Calculated properties

- ZnHg₂BiI₃ in Pm: LDA (remark: doubtful: it includes the strain energy of another functional's geometry) ΔH_mix relative to Hg₃BiI₃ (Pm) and Zn₃BiI₃ (Pm) 18.78 meV atom⁻¹